Computed values

Calculations on a (0001)-oriented surface of Fe<sub>3</sub>GaGe<sub>2</sub> (No. 191) (top layer a half layer of Ge, then Fe<sub>3</sub>Ga) with r2SCAN yield a surface energy γ of 1.60 J m-2.

Calculations on a (10-10)-oriented surface of LaCuSn (No. 194) (top layer a half layer of La, then CuSn) with r2SCAN yield a surface energy γ of 1.27 J m-2.

With r2SCAN, we obtain for the (0001) surface of Ba5Nb4O15 (P-3m1) (ending in Ba over 3 O) a surface energy γ of 0.66 J m-2.

Calculations on a (100)-oriented surface of Tm<sub>3</sub>Ir (No. 62) (top layer 2 Tm, then Ir) with r2SCAN yield a surface energy γ of 1.21 J m-2.

With r2SCAN+rVV10, we obtain for a (101)-oriented surface of C<sub>6</sub>H<sub>6</sub>CdN<sub>10</sub>O<sub>2</sub>S (No. 2) (top layer NS, then N) a surface energy γ of 0.24 J m-2.

Calculations on a (10-11)-oriented surface of WRh<sub>3</sub> (No. 194) (top layer 2 Rh, then WRh) with r2SCAN yield a surface energy γ of 2.96 J m-2.

Calculations on a (100)-oriented surface of stephanite (Ag<sub>5</sub>SbS<sub>4</sub>) (top layer S, then 2 Ag) with r2SCAN yield a surface energy γ of 0.25 J m-2.

With r2SCAN, we obtain for the (010) surface of Sc5TiN6 (C2/m) (ending in Sc2N2 over ScTiN2) a surface energy γ of 2.79 J m-2.